formula; symmetry; case; method; remark; result
orthorhombic BaCl2; Pnma; neutral Ba vacancy, 24-atom cell; HSE06@PBE; -; calculated highest occupied to lowest unoccupied eigenvalue gap 3.571 eV
trigonal ordered W0.5Mo0.5SSe; No. 156; Sc at the Mo position (Sc_Mo), substituted fraction x = 1/4; HSE06; doubtful: the moment doesn't fit the electron count, so bands are partly filled on this k-mesh; "calculated highest occupied to lowest unoccupied eigenvalue gap 0.000 eV; net spin magnetization integrated over the cell 2.499 Bohr magnetons; maximum local spin moment 0.591 Bohr magnetons"
HfSSe; P-3m1; -; LDA; -; calculated highest occupied to lowest unoccupied eigenvalue gap 0.196 eV
orthorhombic ordered In0.75Ga0.25P0.25Sb0.75; No. 25; neutral antisite Ga on the Sb sublattice (Ga_Sb) (site 2 of 3), cell size N_atoms = 32; PBEsol; -; calculated highest occupied to lowest unoccupied eigenvalue gap 0.000 eV